CdHg<sub>3</sub>Sn<sub>4</sub>Se<sub>4</sub> (space group #156) was studied in MACE-MPA-0 (machine-learned potential) (remark: doubtful: it relaxed to a cell whose proportions differ from the given one's by over 8%), where its elastic stiffness coefficient c<sub>44</sub> equals 7.71 GPa, its highest zone-center phonon frequency of the computed cell equals 138.7 cm⁻¹, its ν<sub>H</sub> equals 0.337, its longitudinal acoustic velocity (polycrystalline average) equals 1.792 km s⁻¹, its isotropic aggregate V<sub>S</sub> equals 0.888 km s⁻¹ and its Debye temperature derived from elastic moduli equals 95.54 K.
Zr<sub>3</sub>AgZn<sub>2</sub> (space group #123) was studied in MACE-MPA-0 (machine-learned potential), where its elastic stiffness coefficient c<sub>44</sub> equals 63.30 GPa, its ν<sub>H</sub> equals 0.341, its longitudinal acoustic velocity (polycrystalline average) equals 4.335 km s⁻¹, its isotropic aggregate V<sub>S</sub> equals 2.131 km s⁻¹ and its Debye temperature derived from elastic moduli equals 266.4 K.
Sc<sub>2</sub>ZrAl<sub>6</sub> (space group #191) was studied in PET-OMat-S (machine-learned potential), where its elastic stiffness coefficient c<sub>44</sub> equals 73.56 GPa, its ν<sub>H</sub> equals 0.216, its longitudinal acoustic velocity (polycrystalline average) equals 7.133 km s⁻¹, its isotropic aggregate V<sub>S</sub> equals 4.291 km s⁻¹ and its Debye temperature derived from elastic moduli equals 536.3 K.
Within PET-OMat-S (machine-learned potential), Y<sub>3</sub>PdAg<sub>2</sub> (space group #123) is found to have an elastic stiffness coefficient c<sub>44</sub> of 29.49 GPa, a ν<sub>H</sub> of 0.367, a longitudinal acoustic velocity (polycrystalline average) of 3.700 km s⁻¹, an isotropic aggregate V<sub>S</sub> of 1.698 km s⁻¹ and a Debye temperature derived from elastic moduli of 199.3 K.